| Compound | Space group | Case | measured | Method | Remark | Result |
|---|---|---|---|---|---|---|
| Ag2Rb2SeTe | P-6m2, No. 187 | -3% biaxial strain in the (10-10) plane | - | ωB97X | - | calculated minimum direct energy gap 4.723 eV |
| AlB2-type B2Nb | P6/mmm, No. 191 | - | resistivity 12 μΩ cm (C32, hexagonal) | r²SCAN | - | intrinsic resistivity at 300 K 9.9 μΩ cm |
| CaCl6MgTl2 | R-3, No. 148 | - | - | r²SCAN | - | average volume per atom 27.0 Å³ per atom |
| SbAsN2O2 | P1 | - | - | r²SCAN | - | density 4.095 g cm⁻³; mean NN distance 1.771 Å; mean interatomic distance between antimony and its 4 nearest neighbouring atoms 1.936 Å; mean interatomic distance between arsenic and its 4 nearest neighbouring atoms 1.744 Å |
| hcp Fe | - | -1.5% biaxial strain in the (11-20) plane | - | EAM (force field) | without LO-TO splitting | highest optical phonon frequency at Γ 274 cm^-1 |
| CuRhSi2Y | I-4m2, No. 119 | - | - | GGA-PBEsol | - | formation energy per atom -0.87 eV atom⁻¹ |
| AsB2P | Cm, No. 8 | - | - | r²SCAN | - | formation energy per atom -0.27 eV atom⁻¹ |
| Au2GeS3 | Cmc21 | - | - | GGA-PBEsol | - | softest optical mode frequency at q = 0 (negative if unstable) 29.96 cm^-1 |
| CaLaPdRh | C2, No. 5 | - | - | HISS | - | density of states within about 0.4 eV of the Fermi energy 0.279 states/eV per atom |
| S4VZr | Cm, No. 8 | on the lattice of ZrMoS4 | - | rVV10 | without LO-TO splitting | highest optical phonon frequency at Γ 368 cm^-1 |
| W2Mn3CoGa2 | I4mm | - | - | GGA-PBEsol | - | density 12.22 g cm⁻³; mean NN distance 2.502 Å; length of lattice vector a 4.178 Å; c-axis lattice parameter 11.38 Å; mean interatomic distance between cobalt and its 12 nearest neighbouring atoms 2.653 Å; mean interatomic distance between manganese and its 12 nearest neighbouring atoms 2.651 Å |
| AsCa4ClSSe | I-4m2, No. 119 | -1% uniaxial strain along [100] | - | GGA-PBEsol | - | ΔE vs. the undeformed cell 0.893 meV atom⁻¹; σ (uniaxial, tension positive) -1.197 GPa |
| CuNiRh | P4mm, No. 99 | - | - | HSE | - | calculated band gap Eg 0.00 eV |
| TiSi2-type Ge2Ti | - | +2% biaxial strain in the (100) plane, other dimensions held | - | PET-OMat-S (machine-learned potential) | without LO-TO splitting | highest optical phonon frequency at Γ 264 cm^-1 |
| Cu2AlTlSe4 | I-4 | - | - | PET-OMAD-S (machine-learned potential) | - | elastic modulus C44 31.62 GPa; polycrystalline Poisson's ratio ν (Hill average) 0.343; polycrystalline longitudinal sound velocity 3.874 km/s; transverse elastic wave velocity in the polycrystal 1.895 km/s; Debye temperature derived from elastic moduli 222.3 K |
| Sr2TiGeO6 | Fm-3m | - | - | r²SCAN | - | average volume per atom 11.4 Å³ per atom |
| Al2GaIn3N6 | P3m1, No. 156 | +2.4% biaxial strain in the (0001) plane | - | rev-vdW-DF2 | - | average volume per atom 14.0 Å³ per atom |
| Ag2CdVTe4 | I-42m | -0.5% uniaxial strain along [001] | - | r²SCAN | - | length of lattice vector a 6.354 Å; c-axis lattice parameter 12.62 Å; density 5.796 g cm⁻³; mean NN distance 2.668 Å; shortest V nearest-neighbour distance 2.588 Å; distance from V to its farthest first-shell neighbor 2.588 Å |
| Hf2TiMnAl3 | P6mm | -1% uniaxial strain along [11-20] | - | r²SCAN | doubtful; without LO-TO splitting | highest optical phonon frequency at Γ 484 cm^-1 |
| CdHgSe4Zn2 | P3m1, No. 156 | +2.25% shear strain between [11-20] and [1-100] | - | PET-OMAD-S (machine-learned potential) | - | softest optical mode frequency at q = 0 (negative if unstable) 22.42 cm^-1 |
| BeMg3S2SeTe | Cm, No. 8 | +1.6% uniaxial strain along [010] | - | HSE | - | calculated minimum direct energy gap 3.497 eV |
| Mg3Zn2Te5 | I-4m2 | +1.5% uniaxial strain along [001] | - | HSE12s | - | calculated minimum direct energy gap 2.649 eV |
| F6Fr2GaNa | Fm-3m, No. 225 | - | - | r²SCAN | - | average electron effective mass 0.42 m_0 |
| Br5ClPb2Sr | Cm, No. 8 | on the lattice of CaPb2Br5Cl | - | r²SCAN | - | mean NN distance 2.962 Å; avg. NN distance at the Sr site (6 neighbors) 2.991 Å |
| PdNiIn2 | Fm-3m | - | - | GGA-PBEsol | without LO-TO splitting | highest optical phonon frequency at Γ 160 cm^-1 |
| NbAgIn2 | P4/mmm | - | - | GGA-PBEsol | - | directionally averaged resistivity–mean free path product 20.96 10⁻¹⁶ Ω m²; resistivity–mean free path product in the basal plane 21.30 10⁻¹⁶ Ω m²; (ρλ)_c 20.30 10⁻¹⁶ Ω m²; polycrystalline Poisson's ratio ν (Hill average) 0.302; polycrystalline longitudinal sound velocity 4.524 km/s; transverse elastic wave velocity in the polycrystal 2.409 km/s |
| AsBaBrMg | P4/nmm, No. 129 | - | - | LDA | - | softest optical mode frequency at q = 0 (negative if unstable) 51.07 cm^-1 |
| Au2S4SiZn | I-4, No. 82 | - | - | HSE | - | calculated minimum direct energy gap 1.752 eV |
| B2MoW2 | P4/mbm, No. 127 | - | - | r²SCAN | - | phonon resistivity ρph perpendicular to c at room temperature 17.93 μΩ cm; ρc (phonon-limited, 300 K) 26.46 μΩ cm; λ 0.639; 300 K electron mean free path 5.256 nm |
| IrMo2Rh | P4/mmm, No. 123 | +2.4% biaxial strain in the (001) plane | - | optB88-vdW | - | density of states within about 0.2 eV of the Fermi energy 0.565 states/eV per atom; ⟨vF⟩ 6.463 10⁵ m/s; ΔE vs. the undeformed cell 24.75 meV atom⁻¹; average in-plane stress (tensile positive) 10.99 GPa |
| Rh3Sb | I4/mmm | - | - | HSE | - | density of states within about 0.2 eV of the Fermi energy 1.027 states/eV per atom; ⟨vF⟩ 3.211 10⁵ m/s |
| Y2ScPt6Pd3 | C2/m | -0.75% biaxial strain in the (010) plane | - | GGA-PBEsol | - | softest optical mode frequency at q = 0 (negative if unstable) 80.40 cm^-1 |